Calculated properties

Task: estimate the WC result for the (110) surface of Li2AgIn (F-43m) (11.5 Å film) (remark: doubtful: it includes the strain energy of another functional's geometry).
Answer: γ_surf 0.87 J/m²

Task: estimate the MACE-MPA-0 (machine-learned potential) result for the orthorhombic PtPdGeSi (100) surface (Pmn2_1) (7.2 Å thick).
Answer: γ_surf 1.22 J/m²

Q: What does PBEsol give for the (11-20) surface of TiNbAlC (P-6m2) (6.1 Å film)?
A: The γ_surf is 2.80 J/m².

Q: What does PBEsol give for the orthorhombic Ga2AlAsSb2 (010) surface (Imm2) (4.2 Å thick)?
A: The γ_surf is 0.51 J/m².

Q: What does WC give for the (010) surface of PtNiSi2 (Pmn21) (10.8 Å film)?
A: The γ_surf is 2.11 J/m².

Q: What does WC give for the orthorhombic Ta2O5 (010) surface (Cmmm) (19.5 Å thick) (remark: doubtful: it includes the strain energy of another functional's geometry)?
A: The γ_surf is 0.73 J/m².

Task: estimate the LDA result for the MnP-type NiSi (100) surface (Pnma) (10.1 Å thick).
Answer: γ_surf 2.56 J/m²

Q: What does MACE-MPA-0 (machine-learned potential) give for the orthorhombic TiRuO4 (100) surface (Cmmm) (6.5 Å thick)?
A: The γ_surf is 0.65 J/m².

Task: estimate the optB88-vdW result for the orthorhombic TiWSi4 (110) surface (F222) (8.1 Å thick) (remark: doubtful: it includes the strain energy of another functional's geometry).
Answer: γ_surf 2.35 J/m²

Q: What does MACE-MPA-0 (machine-learned potential) give for the hexagonal GaSe (10-10) surface (P6_3/mmc) (6.5 Å thick)?
A: The γ_surf is 0.22 J/m².

Q: What does r²SCAN give for the tetragonal NbSiAs (100) surface (P4/nmm) (8.8 Å thick) (remark: doubtful: it includes the strain energy of another functional's geometry)?
A: The γ_surf is 1.98 J/m².

Q: What does PBE+D3 give for the monoclinic GaAlO3 (100) surface (11.7 Å thick) (remark: doubtful: it includes the strain energy of another functional's geometry)?
A: The γ_surf is 0.96 J/m².

Q: What does r2SCAN+SOC give for the rhombohedral AgAl (11-20) surface (R-3m) (4.4 Å thick) (remark: doubtful: it includes the strain energy of another functional's geometry)?
A: The γ_surf is 1.12 J/m².

Q: What does r²SCAN give for the (100) surface of Ga3P2As (I-4m2) (7.7 Å film) (remark: doubtful: it includes the strain energy of another functional's geometry)?
A: The γ_surf is 0.81 J/m².

Task: estimate the LDA result for the orthorhombic ordered In0.4Al0.6As (100) surface (Imm2) (6.2 Å thick) (remark: doubtful: it includes the strain energy of another functional's geometry).
Answer: γ_surf 0.84 J/m²

Q: What does RPBE give for the trigonal Si2CGe (11-20) surface (P3m1) (8.7 Å thick) (remark: doubtful: it includes the strain energy of another functional's geometry)?
A: The γ_surf is 0.09 J/m².